Simulation summary

According to r2SCAN + T-matrix, a Nb substitutional (NbC) in diamond (carbon) (defect charge -1, spin magnetic moment 2 μB) (remark: not checked against measurements; leaves out scattering by the defect's spin or reorientation) has a ν_res for phonon scattering of 5.1 THz.
At the HSE06 level, C adsorbed on a freestanding phosphorene monolayer (remark: the same atoms are lower as another defect; such sites, shapes and spins missed their lab check) shows a net magnetic moment from spin at q = +1 of 1 μB, a shortest C–P bond length, charge state +1 of 1.75 Å, a vertical height of C above the outermost atomic layer of the monolayer, charge state +1 of 0.00 Å, a Bader net charge on carbon in charge state +1 of -1.95 e, a shortest C–P bond length, charge state 0 of 1.71 Å and a vertical height of C above the outermost atomic layer of the monolayer, charge state 0 of 0.00 Å.
At the RPBE on r2SCAN+rVV10 geometries level, one Ru atom on a free-standing graphene membrane with an O-substituted one-ring nanopore (6 C atoms missing, 6 rim atoms replaced by O) (remark: the same calculation in r2SCAN+rVV10 missed its lab check) shows an E_ads at the most favorable site, referenced to the isolated atom, positive for binding of 1.00 eV and a ΔE_min (ref. adatom on pristine sheet) of -0.08 eV.
According to HSE06 (partly with r2SCAN force constants) + T-matrix and Boltzmann transport, a substitutional Mg impurity at the Al site (MgAl) in zinc-blende aluminium antimonide (charge state -1, free-carrier scattering neglected, defect concentration 1 × 10²⁰ cm⁻³) (remark: the same calculation in r2SCAN missed its lab check on dopants that give free carriers) has a lattice thermal conductivity κL at room temperature in the mass-only approximation for defect scattering of 68.0 W/m-K.